We ran PBEsol + a Boltzmann size-effect model on hcp Ca (averaged over orientations, single crystal with fully diffuse surfaces) and found that its film resistivity ρ at t = 5 nm, T = 295 K is 28.8 micro-ohm cm, its film resistivity ρ at t = 10 nm, T = 295 K is 19.6 micro-ohm cm, its film resistivity ρ at t = 20 nm, T = 295 K is 14.3 micro-ohm cm and its film resistivity ρ at t = 50 nm, T = 295 K is 10.8 micro-ohm cm. When AuCd-type MoPt ((101) top surface, current along [010], single crystal with fully diffuse surfaces) is calculated with r2SCAN + a Boltzmann size-effect model (remark: not checked against measurements; its bulk resistivity comes from a calculation that missed its lab check), the film resistivity ρ at t = 5 nm, T = 295 K is 17.6 micro-ohm cm, the film resistivity ρ at t = 10 nm, T = 295 K is 15.7 micro-ohm cm and the film resistivity ρ at t = 20 nm, T = 295 K is 14.6 micro-ohm cm. When LiRuIn₂ in #225 ((110) top surface, current along [1-10], single crystal with fully diffuse surfaces) is calculated with r2SCAN + a Boltzmann size-effect model (remark: not checked against measurements; its bulk resistivity comes from a calculation that missed its lab check), the film resistivity ρ at t = 5 nm, T = 295 K is 18.7 micro-ohm cm, the film resistivity ρ at t = 10 nm, T = 295 K is 14.9 micro-ohm cm and the film resistivity ρ at t = 20 nm, T = 295 K is 13.0 micro-ohm cm. When PdAl2 in Fm-3m (averaged over orientations, single crystal with fully diffuse surfaces) is calculated with RPBE + a Boltzmann size-effect model (remark: not checked against measurements; its bulk resistivity comes from a calculation that missed its lab check), the film resistivity ρ at t = 5 nm, T = 295 K is 14.3 micro-ohm cm, the film resistivity ρ at t = 10 nm, T = 295 K is 10.6 micro-ohm cm, the film resistivity ρ at t = 20 nm, T = 295 K is 8.63 micro-ohm cm and the film resistivity ρ at t = 50 nm, T = 295 K is 7.45 micro-ohm cm. When θ-CuGa₂ ((101) top surface, current in that plane and perpendicular to [010], single crystal with fully diffuse surfaces) is calculated with r2SCAN + a Boltzmann size-effect model (remark: not checked against measurements; its bulk resistivity comes from a calculation that missed its lab check), the film resistivity ρ at t = 5 nm, T = 295 K is 20.4 micro-ohm cm, the film resistivity ρ at t = 10 nm, T = 295 K is 15.0 micro-ohm cm and the film resistivity ρ at t = 20 nm, T = 295 K is 11.9 micro-ohm cm. When hexagonal WC ((10-10) top surface, current in that plane and perpendicular to [0001], single crystal with fully diffuse surfaces) is calculated with r2SCAN + a Boltzmann size-effect model (remark: not checked against measurements; its bulk resistivity comes from a calculation that missed its lab check), the film resistivity ρ at t = 5 nm, T = 295 K is 36.4 micro-ohm cm, the film resistivity ρ at t = 10 nm, T = 295 K is 25.5 micro-ohm cm and the film resistivity ρ at t = 20 nm, T = 295 K is 19.3 micro-ohm cm. We ran r2SCAN + a Boltzmann size-effect model on PtCd in P4/mmm ((110) top surface, current along [001], single crystal with fully diffuse surfaces) (remark: not checked against measurements; its bulk resistivity comes from a calculation that missed its lab check) and found that its film resistivity ρ at t = 5 nm, T = 295 K is 8.42 micro-ohm cm, its film resistivity ρ at t = 10 nm, T = 295 K is 6.03 micro-ohm cm and its film resistivity ρ at t = 20 nm, T = 295 K is 4.55 micro-ohm cm. We ran r2SCAN + spin-orbit coupling + a Boltzmann size-effect model on Al₅Mo in #167 (averaged over orientations, single crystal with fully diffuse surfaces) (remark: not checked against measurements; its bulk resistivity comes from a calculation that missed its lab check) and found that its film resistivity ρ at t = 5 nm, T = 295 K is 41.1 micro-ohm cm, its film resistivity ρ at t = 10 nm, T = 295 K is 30.9 micro-ohm cm, its film resistivity ρ at t = 20 nm, T = 295 K is 25.4 micro-ohm cm and its film resistivity ρ at t = 50 nm, T = 295 K is 22.1 micro-ohm cm.